Calculated properties

ZnCd3Se4 in I-42m, sheet, 5 layers by rVV10 -> CBM depth below vacuum 5.04 eV
V2TaTiC4 in P2/c by DFT-r2SCAN -> N(E) within ~0.4 eV of E_F 0.410 states/eV per atom
Ba3Sr2Ta2Nb2O15 in P3m1 by vdW-DF -> m_e* 0.82 m_0
Si4GeC3 in P-43m by DFT-PBEsol -> V/N 12.6 Å3/atom
W4Mo, (100) film, approximately 13 Å thick, {211} in cubic notation, with cobalt replacing the outermost tungsten by DFT-PBEsol -> work function 4.96 eV
Ni2MgSn in Fm-3m, (110) surface, 6.5 Å film by DFT-PBEsol -> mean nearest-neighbour distance 2.555 Å, height difference between the highest and lowest nuclei in the film 4.679 Å, smallest interatomic separation 2.440 Å
In3SbAs2 in Cmc21 by DFT-PBEsol -> E_form -0.14 eV per atom
sodium hydride in I4/mmm, Ba_Na center, 1-in-16 doping, with +1% equibiaxial strain parallel to (001) by WC -> computed largest eigenvalue gap in the neighborhood of the Fermi level 2.728 eV, computed electronic gap between occupied and empty levels 0.000 eV